Calculated properties

According to r2SCAN, an In atom (bonded to 5 O; to 6 O without the defect; 2.55 Å from the defect) at an O vacancy with one H 2.6 Å away (charge -1; as H on metal; the missing O was bonded to 3 In and 1 Zn; the metals nearest to the vacant site are Ga at 1.7 Å, In at 1.7 Å, In at 2.5 Å, In at 2.9 Å and Zn at 3.2 Å) in amorphous indium gallium zinc oxide with an atomic ratio of In:Ga:Zn = 4:1:1 (remark: such values missed their lab check, which had only other elements; a learned potential made the glass; metals trap two of the electrons, and in HSE06 such forms are almost never as stable as charge +1) has a ¹¹⁵In NMR quadrupolar coupling parameter C_Q of 401 MHz and an EFG tensor asymmetry of 0.48.
At the PBEsol (partly with r2SCAN force constants) + T-matrix and Boltzmann transport level, ruthenium on the gallium site in zinc-blende GaP (charge +1, no free-carrier scattering, 1e20 defects/cm³) (remark: the same calculation in r2SCAN missed its lab check on dopants that give free carriers; from a small supercell, whose images affect the defect strongly) shows a LTC at 300 K with the defect modelled solely by its mass difference ΔM of 69.9 W/(m K).
At the HSE06 level, a pair made of strontium on the hafnium site and yttrium on the hafnium site in ordered Hf0.5Zr0.5O2 in Pc (an ordered alloy, in its lowest form at each charge) (remark: not checked against measurements) shows a relaxation volume in charge state -1 with the Fermi level at the valence band maximum of 20.5 Å3, a ΔV_rel (q = -1, E_F = E_C) of 18.8 Å3, a sensitivity of the defect formation energy to biaxial tensile strain in the (001) plane, charge state -1, electron chemical potential at the VBM of -314 meV/% and a linear coefficient of E_f(ε) for uniaxial stress in the [100] direction, ε > 0 in tension, charge state -1, ε_F at the VBM of -103 meV/%.
At the rev-vdW-DF2 level, CO(ad) on a Mo(110) slab preloaded with 2.3 acac ligands per nm² (1.75 nm² cell, acac: acetylacetonate) (remark: this method missed its lab check on clean surfaces; the layer has a lower arrangement that the search missed; the clean surface's cell may differ in width) shows a coverage-induced change in adsorption energy from the clean surface (positive if weaker) of -0.04 eV.
According to r2SCAN on r2SCAN+rVV10 geometries, a surface O atom (bonded to 2 Hf, and to Hf of the adsorbate; 0.5 Å below the adsorbate-free surface's top heavy atom) beside reacted HfCl4 (split into Cl3Hf (on Hf and O) and Cl (on Hf)) on clean amorphous HfO2 (coverage 0.84 per nm²) (remark: one small patch, and a learned potential made the glass; other products may be lower) has a ground-state Bader charge of O of -1.28 e and a final-state Bader charge of O, including the core-hole charge of -0.78 e.
According to LAK on r2SCAN geometries, a Ga atom (bonded to 4 O; 3.74 Å from the defect) at interstitial H (charge -1; as a hydroxyl; nearest metals Ga at 2.5 Å, Ga at 2.8 Å, Ga at 2.8 Å, Ga at 2.8 Å and Zn at 3.2 Å) in amorphous Ga-Zn oxide (Ga:Zn = 5:1) (remark: such values missed their lab check; a learned potential made the glass; metals trap two of the electrons) has a C_Q (e²qQ/h) of ⁷¹Ga of -28.9 MHz.
At the r2SCAN level, an O atom (bonded to 4 In at 2.23 to 2.30 Å) in amorphous indium gallium zinc oxide with an atomic ratio of In:Ga:Zn = 3:1:1 (defect-free, quenched sample 7) (remark: such values missed their lab check; a learned potential made the glass) shows a nuclear quadrupole coupling constant C_Q of ¹⁷O of 2.55 MHz and an EFG tensor asymmetry of 0.56.
At the G0W0@ωB97X-D3(BJ)//ωB97X-D3(BJ) level, gaseous LaCl2(NEtMe) (name: dichloro(ethylmethylamido)lanthanum) (remark: not checked against measurements) shows a binding energy of occupied level 19, counted from the highest, with levels of like energy grouped of 25.8 eV, a binding energy of occupied level 20, counted from the highest, with levels of like energy grouped of 26.4 eV, a binding energy of occupied level 21, counted from the highest, with levels of like energy grouped of 26.7 eV and a binding energy of occupied level 22, counted from the highest, with levels of like energy grouped of 27.9 eV.
According to rev-vdW-DF2, the band of the Cu-O stretch of O bonded to three Cu and Hf (mixed with the symmetric Hf-O stretch of O bonded to three Cu and Hf; the higher in wavenumber of 2 such; one mode per cell) at the reacting site after the step HfCl4 → HfCl3* + Cl* on Cu2O(111) (bare) (1.2 nm² cell) (remark: such values missed their lab check in r2SCAN+rVV10; another termination may be more stable; the product may have lower forms) has a harmonic frequency of 712 cm^-1.
At the PBEsol with a finer k-mesh on r2SCAN+rVV10 geometries level, a shorted metal-ferroelectric-metal structure of Pca2_1 Hf0.5Zr0.5O2(001) with Ti-terminated TiN(111) as top and bottom electrodes (8 cation planes thick, ordered alloy, rock-salt TiN strained to fit the film, abrupt single-domain model, polarization counted from cubic fluorite, polarized from bottom to top, with one added O atom between cation planes 6 and 7 from the bottom, one per 79 Å², neutral cell) (remark: not checked against measurements; the film became distorted at an interface) shows a ΔE_f(added O), O2 reference at 0 K, uncorrected of -4.34 eV.
According to RPBE + harmonic transition-state theory on rescaled r2SCAN geometries and vibrations, F_i diffusion in Ti5Si3 in P63/mcm (in the slowest direction, within the (001) plane) (remark: not checked against measurements) has a common logarithm of the diffusion constant in m² s⁻¹ at 100 °C of -60.3, a common logarithm of the diffusion constant in m² s⁻¹ at 400 °C of -35.9, a common logarithm of the diffusion constant in m² s⁻¹ at 800 °C of -24.6, an apparent activation energy of the diffusion coefficient at 400 °C of 4.05 eV and a log₁₀[D₀/(m² s⁻¹)] at 400 °C of -5.6.
According to RPBE//rev-vdW-DF2, the reaction CH3CO* → CH2CO* + H* on Al/Ru-terminated RuAl(110) has an activation energy (E_a) relative to the adsorbed reactant state of 0.60 eV.
At the HISS level, an O vacancy with added H near the interface of orthorhombic Hf0.5Zr0.5O2(100) on amorphous SiO2 (3.0 Å into the orthorhombic Hf0.5Zr0.5O2 from interface 1) (remark: one site in one model; the passivant doesn't stay bonded at the defect; a nearby site is lower; a lower state of another sort isn't counted; its depth differs with its charge; the same calculation in HSE06 missed its lab check) shows an ε(+3/+1) above the valence band of orthorhombic-phase Hf0.5Zr0.5O2 of 3.54 eV.
At the HSE06 level, Sn on Ga's site next to a vacancy of As in zinc-blende GaAs in F-43m (charge +1, spin 1/2, about Cs symmetry, nucleus: Ga with 4 As at 2.45 to 2.46 Å, 7.85 Å from the atom with the most spin) (remark: this charge is never the stable one) shows a Voronoi spin population of the atom of 0.025 electrons, an integrated s spin density inside the atomic PAW sphere of 0.006 electrons, a spin-up minus spin-down p occupation in the atom's PAW sphere of 0.013 electrons and a d-orbital spin population in the atom's PAW sphere of 0.002 electrons.
According to RPBE, Ir(111)-supported Pd6 cluster (lowest form found, unreacted with the surface) (remark: the same calculation in r2SCAN+rVV10 missed its lab check; a larger cell may hold a lower, longer shape; this method wrongly makes the bulk metal magnetic) has a ΔE per atom relative to bulk metal of -0.03 eV.
At the LC-ωPBE-D3(BJ)/SMD//B3LYP-D4 level, the aqueous oxidation of the Si-Si bond of Si(OH)-Si at a corner of a ten-atom cage cut from silicon and capped with H, as on a (111) face (a cluster model of silicon) by H2SO5 (3 further explicit waters, etchant at 1 mol/L, its parts already together, multistep oxidation) (remark: this method missed its lab check; the change with temperature is unreliable) shows a log10(k_Eyring/s⁻¹) per bond at 80 °C with 1 mol/L pre-associated etchant of -4.7 and a log10(k_Eyring/s⁻¹) per bond at 130 °C with 1 mol/L pre-associated etchant of -3.7.